At the PBEsol ΔSCF on r²SCAN geometries level, a Hf atom (bonded to 6 O at 2.01 to 2.31 Å and 1 F at 2.08 Å; bonded to the added F; 2.7 Å into the orthorhombic Hf0.5Zr0.5O2 from the electrode's outer plane that the polarization points towards) at F on O's site (3.8 Å into the orthorhombic Hf0.5Zr0.5O2 from the electrode's outer plane that the polarization points towards) in a stack of orthorhombic Hf0.5Zr0.5O2 slab between the (111) surfaces of two TiN electrodes, with a further 5.6 O atoms per square nanometre (remark: atoms' shifts narrowly missed their lab check; one small model of the interface; the oxide has a head-to-head domain wall; without the defect, a final state screened by an electron from the metal, up to 1 eV under the poorly screened one; a final state screened by an electron from the metal, up to 1 eV under the poorly screened one; the frozen core made Hf's shifts 21% too large in test molecules) shows a ΔBE (Hf 4f, same atom, with defect minus without) of -0.03 eV, a ΔEB^initial(Hf 4f) vs. the same atom without the defect of 0.28 eV and a ΔEB^final(Hf 4f), screening term only, vs. the same atom without the defect of -0.31 eV. According to HSE06 ΔSCF, a Hf atom (bonded to 5 O at 1.98 to 2.34 Å and 1 H at 1.99 Å; bonded to the added H; 1.3 Å into the orthorhombic Hf0.5Zr0.5O2 from the interface) at an O vacancy with added 2 H (charge -2; 0.1 Å into the amorphous SiO2 from the interface) in a stack of o-Hf0.5Zr0.5O2(100) on a-SiO2 (remark: atoms' shifts narrowly missed their lab check; one small model of the interface; the alloy is an ordered stand-in; the frozen core made Hf's shifts 21% too large in test molecules) has a Hf 4f core-level shift vs. the average line in pristine orthorhombic Hf0.5Zr0.5O2 of -1.32 eV. According to r²SCAN ΔSCF on HSE06 geometries, a Hf atom (bonded to 5 O at 1.89 to 2.25 Å and 1 H at 2.01 Å; bonded to the added H; 1.2 Å into the monoclinic HfO2 from the interface) at interstitial H (charge -1; 0.4 Å into the monoclinic HfO2 from the interface) in a stack of m-HfO2(001) on a-SiO2 (remark: atoms' shifts narrowly missed their lab check; one small model of the interface; the frozen core made Hf's shifts 21% too large in test molecules) has a Hf 4f XPS chemical shift from the mean line inside the monoclinic HfO2 layer of the defect-free stack of -0.59 eV. According to HSE06 ΔSCF on HSE06+D3(BJ) geometries, a Hf atom (bonded to 7 O at 2.06 to 2.27 Å; 3.0 Å from the defect's centre; 2.9 Å into the amorphous HfO2 from the interface) at interstitial H (charge +1; 5.4 Å into the amorphous HfO2 from the interface) in a stack of amorphous HfO2 on single-layer MoS2 (remark: atoms' shifts narrowly missed their lab check; one small model of the interface; the frozen core made Hf's shifts 21% too large in test molecules) has a ΔBE (Hf 4f, same atom, with defect minus without) of 0.46 eV.